DFT results

compound	symmetry	theory	permittivity at 633 nm (ε1)	permittivity at 633 nm (ε2)
Sc3P2	Pnma	r2SCAN meta-GGA	3.0	6.9
IrGe2	I4/mcm	r2SCAN meta-GGA	1.0	17
CdAuEu	Pnma	r2SCAN meta-GGA	-7.2	14
HfZr3Cu2	P4/mmm	r2SCAN meta-GGA	-5.5	19